Computed values

| Compound | Space group | Case | Method | Cr s contribution to the DOS at the Fermi level of the freestanding layer [%] | Proportion of chromium d states in the Fermi-level density of states of the isolated monolayer [%] | Te s contribution to the DOS at the Fermi level of the freestanding layer [%] | Te p contribution to the monolayer DOS at the Fermi level [%] |
|---|---|---|---|---|---|---|---|
| 1T-CrTe2 | P-3m1 | orbitals: Cr Te | r²SCAN+rVV10 | 0.00 | 28 | 1 | 67 |